DFT results

Crystal  Space group  Case  Method  Minimum Co–Co separation [Å]
monoclinic Ge4CoSi11  Cm, no. 8  distant pair  GGA-PBEsol  4.889